| Compound | Symmetry | System | Functional | Remark | Result |
|---|---|---|---|---|---|
| pristine W(110) | - | reaction Hf(OtBu)4 → C16H35HfO4* + H* (by C-H scission; Hf(OtBu)4 = tetrakis(tert-butoxo)hafnium) at a full inhibitor layer of bis(dimethylamino)dimethylsilane (bound by SiMe2(NMe2)2 → SiC4H12N* + C2H6N*; 1.3 per nm²), 1.48 nm² supercell | r2SCAN+rVV10 | not checked against measurements; the inhibitors move aside, over an unknown barrier | TS energy relative to separated reactants 0.65 eV; E_TS − E_IS, with the adsorbed state as initial state (IS) 1.57 eV; increase in TS energy caused by the inhibitor, relative to the uninhibited surface, each at its best site 3.56 eV; ΔE_rxn (separated reactants → adsorbed products) -0.34 eV |
| free-standing (101) slab of polar orthorhombic (Pca21) ZrO₂ with 8 cation layers | - | polar axis [001], coverage of 1 H₂O per 37 Å² on each face, with 1 H⁺ per 37 Å² shifted from the positive face to the negative face | r2SCAN+rVV10 | not checked against measurements; sensitive to the arrangement of H; the k-mesh can miss a band edge | ionization energy at the positive polar face 6.24 eV; ionisation energy I of the surface with negative bound charge 6.67 eV; EA (positive polar face) 2.04 eV; depth of the conduction band minimum below the vacuum level of the negative polar face 2.47 eV; theoretical E_g (counting any surface states) 4.20 eV |
| m-HfO₂(010) with TiN(001) top and bottom electrodes | - | added O atom (bonded to 5 Ti at 2.12 to 2.22 Å; in the electrode's outer plane) at O on N's site (in the electrode's outer plane) in a stack | DFT-r2SCAN | one small model of the interface; the stack has a lower, rebuilt form | Bader charge on O in the ground state -1.40 e |
| InAs (F-43m) with Ge on 3.7% of the As sites (6.6×10²⁰ cm⁻³) | - | periodic array of neutral dopants, at the undoped r2SCAN+rVV10 lattice, no spin-orbit coupling | DFT-r2SCAN | the same calculation in HSE06 missed its lab check | band-filling shift of the absorption edge for as many holes in the rigid bands of the dopant-free host 0.431 eV; optical mass m_opt of the pristine host in the rigid-band approximation (RBA) at equivalent hole doping 0.478 m_0; unscreened plasma frequency ħω_p (rigid-band model of the undoped host, same hole density) 1.38 eV |
| InGaZnO₄ | P2/m | In vacancy next to an interstitial H atom (V_In–Hᵢ), Ga and Zn ordered in rows, charge -1, spin 1/2, on the In site with 6 O at a mean 2.19 Å, about Cs symmetry, nucleus: Ga with 5 O at 1.87 to 2.17 Å, 3.7 Å from the atom with the most spin, mean of 2 alike | PBEsol on HSE06 geometries | - | C_Q(⁶⁹Ga) 8.31 MHz; site spin magnetisation (Voronoi-cell integration) -0.001 electrons |
| β-Si₃N₄(0001) surface terminated with 6.0 OH nm⁻² and 6.0 NH nm⁻² | - | reaction O-H* + hexyne → O-(hexyne·H)* (hexyne = 3-hexyne), surface cell area 1.50 nm², p = 10 Pa | transition-state theory on optB88-vdW//r2SCAN+rVV10 | r2SCAN+rVV10 missed its lab check on sticking probabilities; the slab has a lower form | log10 of the site-normalized net reaction rate in s⁻¹ at 150 °C, with competing channels neglected -11.5; log10 of the site-normalized net reaction rate in s⁻¹ at 250 °C, with competing channels neglected -9.3; log10 of the site-normalized net reaction rate in s⁻¹ at 350 °C, with competing channels neglected -7.8; log10 of the site-normalized net reaction rate in s⁻¹ at 450 °C, with competing channels neglected -6.7 |
| OH-terminated α-quartz SiO₂(0001) with 9.7 geminal OH groups per nm² | - | ordered monolayer of the aminosilane C15H35NSi (O-H* + R-SiMe2(NMe2) → O-SiMe2R* + HNMe2, R = undecyl) | r2SCAN+rVV10 on rev-vdW-DF2 geometries | this kind of calculation missed its lab check | packing density with the lowest energy per molecule among 1.95, 2.44 and 3.25 1.95 molecules/nm² |
| Hf | P6₃/mmc | growth-type intrinsic stacking fault (I1) on (0001), stretched by 3% perpendicular to the plane, with the work term for that constant stress included | PBEsol on r2SCAN geometries | not checked against measurements | planar fault energy 164 mJ/m² |
| 4H-SiC | P63mc | Si on C's site next to a vacancy of C, 4H polytype, charge +1, spin 1/2, on the quasi-cubic site of C and the quasi-cubic site of C, about C1 symmetry, nucleus: C with 4 Si at 1.86 to 1.90 Å, 3.78 Å from the atom with the most spin | DFT-HSE06 | - | principal ¹³C hyperfine coupling constant of smallest magnitude 15.2 MHz; principal ¹³C hyperfine coupling constant of intermediate magnitude 15.3 MHz; ¹³C hyperfine principal value A_zz (largest in magnitude) 30.6 MHz; core-polarization contribution to the ¹³C isotropic hyperfine coupling constant -5.49 MHz |
| amorphous In-Ga-Zn oxide (In:Ga:Zn = 1:3:2) | - | O atom (bonded to 1 In, 1 Ga and 1 Zn; to 1 In, 1 Ga and 2 Zn without the defect; 2.49 Å from the defect) at an O vacancy holding one H (charge -1; as H on metal; the missing O was bonded to 2 In, 1 Ga and 1 Zn; nearest metals In at 2.0 Å, In at 2.2 Å, Ga at 2.2 Å, Zn at 2.3 Å and Ga at 3.5 Å) | HSE06 on r2SCAN geometries | such values missed their lab check; a learned potential made the glass; metals trap two of the electrons, and in HSE06 such forms are almost never as stable as charge +1 | ¹⁷O quadrupolar coupling constant C_Q 4.52 MHz |
| gaseous WO(OH)2 | - | name: dihydroxooxotungsten | ωB97M-V//ωB97X-D3(BJ) | not checked against measurements | ionisation energy (vertical) 8.13 eV; adiabatic ionisation energy 7.95 eV; vertical electron affinity (VEA) 0.16 eV; adiabatic electron affinity 0.84 eV |
| uncovered Cu(111) compared with a SiOCH surrogate, methylated amorphous SiO₂ carrying 2.8 Si-bound CH₃ and 1.4 OH per nm² | - | initial uptake of bis(ethylcyclopentadienyl)ruthenium after the inhibitor pivalic acid (100 Pa; a layer with a one-molecule gap in each cell wherever it stays), precursor gas at 10 Pa | transition-state theory on optB88-vdW//r2SCAN+rVV10 (no better than guessing on published processes) | r2SCAN+rVV10 missed its lab check on sticking probabilities; first steps on ideal surfaces, not a film's selectivity; one patch of a glass that a learned potential made; the slab may have a lower form; this approach missed its lab check on selectivity; uptake on Cu(111) is rough; uptake on SiOCH may be too high | log10 of the Cu(111)/SiOCH uptake rate ratio at 250 °C 6.8; log10 of the Cu(111)/SiOCH uptake rate ratio at 350 °C 5.0 |
| the gas-phase dissociation WCl3Br⁻ → WCl3⁻ + Br | - | - | ωB97M-V//ωB97X-D3(BJ) | not checked against measurements | reaction energy for dissociation at 0 K 3.60 eV |
| NbBr₃(a) → NbBr₂(a) + Br(a) on the Si-terminated (10-12) face of NbSi₂ | - | - | RPBE//rev-vdW-DF2 | this method puts whole depositions too far uphill; the surface itself rearranges | ΔE_rxn (species adsorbed separately) 0.16 eV |
| N dangling bond (backed by three Al) with O in place of the N near the interface of Al2O3 on Al0.25Ga0.75N(0001) | - | depth 1.3 Å in the Al₀.₂₅Ga₀.₇₅N, N-polar (000-1) face against Al₂O₃, interface 2 | DFT-r2SCAN | one site in one model; shallow levels aren't counted | preferred charge state in the p-type limit (Fermi level at the Al₀.₂₅Ga₀.₇₅N VBM) 1 e; equilibrium charge state with E_F at the conduction band edge of Al₀.₂₅Ga₀.₇₅N 0.00 e |
| SiHF3 adsorbed on Si-terminated hexagonal MoSi2(10-11) | - | - | detailed balance with unit sticking on rev-vdW-DF2 | this method missed its lab check on binding energies | lg(k_des/s⁻¹) at T = 200 °C 13.1; lg(k_des/s⁻¹) at T = 300 °C 13.3; lg(k_des/s⁻¹) at T = 400 °C 13.5 |
| gas-phase reaction SiCl3(NHiPr) → SiCl3(NH2) + propene | - | - | PBE0-D3(BJ) | - | imaginary frequency of the transition state (absolute value) 1611 1/cm; length of the C-H bond being cleaved at the first-order saddle point 1.268 Å; length of the N-C bond being cleaved at the first-order saddle point 2.254 Å; r‡(N···H), forming 1.511 Å |
| Al(CH₃)Cl* dissociation to Al(CH₃)* + Cl* on the RhAl(110) surface exposing both Al and Rh | - | - | harmonic transition-state theory on optB88-vdW//rev-vdW-DF2 | the same calculation in rev-vdW-DF2 missed its lab check on barriers | base-10 logarithm of the forward reaction rate constant in s⁻¹ at 200 °C 11.5; base-10 logarithm of the forward reaction rate constant in s⁻¹ at 300 °C 11.7; base-10 logarithm of the forward reaction rate constant in s⁻¹ at 400 °C 11.8; 300 °C reverse rate constant per site at unit coverages, log10(k/s⁻¹) 11.5 |
| monocation [Co(H₂PO₂)(H₂O)₅]⁺ in water solution | - | octahedral, quartet, ligand bound by 1 O; ligand, in any protonation state: hypophosphite | ωB97M-V/SMD//B3LYP-D4 with no outer waters | - | Co charge in Knizia's intrinsic atomic orbital scheme 1.43 e; IAO fragment charge of the H₂PO₂ ligand -0.78 e; average H2O ligand charge (IAO) 0.07 e; IAO partial charge of the most positively charged hydrogen atom 0.434 e; atomic spin population of cobalt 2.80 |
| bond scission of adsorbed CHOH that gives HCO* and H* on nickel (111) | - | - | RPBE//rev-vdW-DF2 | - | E_a from the adsorbed reactant 0.79 eV |
| Ba in place of Hf at the 180° domain wall on (010) in polar orthorhombic (Pca21) Hf0.5Zr0.5O2 | - | with the tetragonal pattern reversed and the polar layers in register, which is locally Pbca, cations ordered in planes that alternate along c, charge -2, defect at (0, 0, 0) of the non-polar parent's cell, one defect per 53 Å² of wall, wall moving with oxygen crossing the cation plane | r2SCAN on r2SCAN+rVV10 geometries | not checked against measurements | intrinsic domain-wall motion barrier (no defect) for the same wall area 0.774 eV |
| CH₂C* dissociation to CHC* + H* on the Ti₅Si₃(0001) surface exposing both Si and Ti | - | - | harmonic transition-state theory on optB88-vdW//rev-vdW-DF2 | the same calculation in rev-vdW-DF2 missed its lab check on barriers; the program warned about an electronic state | base-10 logarithm of the forward reaction rate constant in s⁻¹ at 200 °C 10.0; base-10 logarithm of the forward reaction rate constant in s⁻¹ at 300 °C 10.5; base-10 logarithm of the forward reaction rate constant in s⁻¹ at 400 °C 10.9; 300 °C reverse rate constant per site at unit coverages, log10(k/s⁻¹) -5.0 |
| Al₃Ta | I4/mmm | Al vacancy (V_Al), D0_22 phase, 2-fold Wyckoff position with site symmetry 4/mmm | RPBE + dilute-defect thermodynamics | the same calculation in r2SCAN missed its lab check on diffusion in compounds | apparent defect formation energy at 300 °C, stoichiometric composition 1.34 eV; effective formation energy at 300 °C with 0.2 at.% excess Al 1.73 eV; effective formation energy at 300 °C with 0.2 at.% excess Ta 1.05 eV |
| the aqueous cleavage of the Si-C bond of SiF3-CH3 (a cluster model of a low-k organosilicate) by H3PO4 | - | 3 further explicit waters, etchant at 1 mol/L, associative path | ωB97M-V/SMD//B3LYP-D4 | this method missed its lab check; the change with temperature is unreliable | Gibbs free energy of activation ΔG‡ at 80 °C for the greatest climb from the reactants or any previously reached minimum 172.9 kJ/mol; log10 of the per-bond transition state theory rate in s⁻¹ at 80 °C in 1 M etchant -12.7; Gibbs free energy of activation ΔG‡ at 160 °C for the greatest climb from the reactants or any previously reached minimum 189.9 kJ/mol; log10 of the per-bond transition state theory rate in s⁻¹ at 160 °C in 1 M etchant -10.0 |